Calculated properties

DD-PBE0 on HSE06 geometries predicts that the vacancy-Mg pair (V(O)–Mg(Si)) in alpha-quartz silica (charge +1, spin 1/2, about C1 symmetry, nucleus: Si with 4 O at 1.59 to 1.67 Å, 1.67 Å from the atom with the most spin) (remark: HSE06, which gave the structure, may spread the hole too far; the isotropic part lacks core polarization) has an A_iso(²⁹Si) of 34.9 MHz and an anisotropic ²⁹Si hyperfine constant b (A∥ = a + 2b) of -0.81 MHz.
DD-PBE0 on HSE06 geometries gives the H-Fe pair (H(i)–Fe(i)) in diamond cubic silicon (charge +1, spin 1, about Cs symmetry, nucleus: Si with 4 Si at 2.34 to 2.36 Å and 1 H at 2.41 Å, 4.63 Å from the atom with the most spin) (remark: the isotropic part lacks core polarization) an A_iso(²⁹Si) of 9.10 MHz and an anisotropic ²⁹Si hyperfine constant b (A∥ = a + 2b) of 0.28 MHz.
r2SCAN on HSE06 geometries predicts that Al on the Si site (Al(Si)) in beta-silicon nitride (P63/m) (charge 0, spin 1/2, about Cs symmetry, nucleus: Si with 4 N at 1.72 to 1.77 Å, 1.77 Å from the atom with the most spin, mean of 2 alike) (remark: the isotropic part lacks core polarization) has an A_iso(²⁹Si) of 22.9 MHz and an anisotropic ²⁹Si hyperfine constant b (A∥ = a + 2b) of 0.21 MHz.
PBEsol on HSE06 geometries gives interstitial Ni in 4H-SiC (P63mc) (4H polytype, charge +1, spin 1/2, about Cs symmetry, nucleus: Si with 4 C at 1.85 to 1.89 Å, 3.79 Å from the atom with the most spin, mean of 2 alike) (remark: the isotropic part lacks core polarization) an A_iso(²⁹Si) of -3.44 MHz and an anisotropic ²⁹Si hyperfine constant b (A∥ = a + 2b) of -2.59 MHz.
DD-PBE0 on HSE06 geometries gives O on N's site next to a vacancy of N in Si2N2O (Cmc21) (charge -1, spin 1/2, about C1 symmetry, nucleus: Si with 1 O at 1.63 Å and 3 N at 1.71 to 1.73 Å, 5.26 Å from the atom with the most spin) (remark: the isotropic part lacks core polarization) an A_iso(²⁹Si) of -28.6 MHz and an anisotropic ²⁹Si hyperfine constant b (A∥ = a + 2b) of -2.04 MHz.
HSE06 hybrid DFT predicts that interstitial Si in zinc-blende SiGe (F-43m) (an ordered alloy, charge +1, spin 1/2, about C1 symmetry, nucleus: Si with 3 Ge at 2.35 to 2.49 Å and 1 Si at 2.41 Å, with the most spin) (remark: this charge is never the stable one; sensitive to the k-mesh; rough, as it's sensitive to the k-mesh; the isotropic part lacks core polarization) has an A_iso(²⁹Si) of -92.7 MHz and an anisotropic ²⁹Si hyperfine constant b (A∥ = a + 2b) of -43.4 MHz.